Calculations on one HF molecule on free-standing monolayer h-BN with a divacancy with HSE06-D3(BJ) on r²SCAN+rVV10 geometries (remark: r2SCAN+rVV10 missed its lab check on the few such cases measured; bonds of the sheet break open; one such state, which may not be the lowest) yield an energy relative to the free gas (dissociated and chemisorbed) of -5.75 eV.

Calculations on one Ne atom on substrate-free graphene with a hexagonal six-vacancy cluster and N_C substitutions at its 6 rim sites with HSE06-D3(BJ) on r²SCAN+rVV10 geometries (remark: r2SCAN+rVV10 missed its lab check on the few such cases measured; partly strain, at r2SCAN+rVV10's lattice constant) yield a potential energy at the permeation saddle point relative to infinite gas–sheet separation of 0.116 eV and a penetration barrier relative to the physisorption minimum of 0.164 eV.

With RPBE-D3(0) on r²SCAN+rVV10 geometries, we obtain for an isolated H2 molecule on unsupported graphene with a V_6 pore (one hexagon removed) lined by 6 N atoms in place of C (remark: r2SCAN+rVV10 missed its lab check on the few such cases measured; the molecule can also react with the sheet; partly strain, at r2SCAN+rVV10's lattice constant) a potential energy at the permeation saddle point relative to infinite gas–sheet separation of 0.135 eV and a penetration barrier relative to the physisorption minimum of 0.235 eV.

With r²SCAN+rVV10, we obtain for one N2 molecule on free-standing monolayer 1H-MoS2 with one S vacancy in the upper face (remark: r2SCAN+rVV10 missed its lab check on the few such cases measured; one such state, which may not be the lowest) an energy relative to the free gas (chemisorbed) of 0.167 eV.

With HSE06-D3(BJ) on r²SCAN+rVV10 geometries, we obtain for one Kr atom on free-standing graphene with a six-atom hole (one ring) (remark: r2SCAN+rVV10 missed its lab check on the few such cases measured; partly strain, at r2SCAN+rVV10's lattice constant) a potential energy at the permeation saddle point relative to infinite gas–sheet separation of 0.45 eV and a penetration barrier relative to the physisorption minimum of 0.62 eV.

With HSE06-D3(BJ) on r²SCAN+rVV10 geometries, we obtain for a single Ne atom on a freestanding h-BN monolayer with one B vacancy (remark: r2SCAN+rVV10 missed its lab check on the few such cases measured; partly strain, at r2SCAN+rVV10's lattice constant) a potential energy at the permeation saddle point relative to infinite gas–sheet separation of 3.09 eV and a penetration barrier relative to the physisorption minimum of 3.12 eV.

With HSE06-D3(BJ) on r²SCAN+rVV10 geometries, we obtain for one Ar atom on free-standing monolayer 1H-MoS2 with one Mo vacancy (remark: r2SCAN+rVV10 missed its lab check on the few such cases measured; partly strain, at r2SCAN+rVV10's lattice constant) a potential energy at the permeation saddle point relative to infinite gas–sheet separation of 3.72 eV.

With rev-vdW-DF2 on r²SCAN+rVV10 geometries, we obtain for one Ar atom on free-standing graphene with a 21.8° tilt boundary of pentagons and heptagons (remark: r2SCAN+rVV10 missed its lab check on the few such cases measured; bonds of the sheet break open; partly strain, at r2SCAN+rVV10's lattice constant) a potential energy at the permeation saddle point relative to infinite gas–sheet separation of 14.55 eV and a penetration barrier relative to the physisorption minimum of 14.65 eV.